Simulation summary

formula; case; functional; remark; lower limit of log_10[R_uptake(Co(0001))/R_uptake(SiOCH)] at 150 °C; upper limit of log10 of the uptake rate on Co(0001) over that on SiOCH at 150 °C
bare Co(0001) versus methylated amorphous SiO2 (a model of SiOCH), with 2.8 Si-CH3 and 1.4 OH per nm²; "initial uptake of bis(ethylcyclopentadienyl)ruthenium after the inhibitor 3-hexyne (100 Pa; a layer with a one-molecule gap in each cell wherever it stays), precursor at 10 Pa"; transition-state theory on r2SCAN+rVV10 (no better than guessing on published processes); "this method missed its lab check on sticking probabilities; first steps on ideal surfaces, not a film's selectivity; one patch of a glass that a learned potential made; the limits are for a further step that takes 1 s or no time; the slab may have a lower form; this approach missed its lab check on selectivity; uptake on Co(0001) is rough; uptake on SiOCH may be too high"; 11.7; 15.6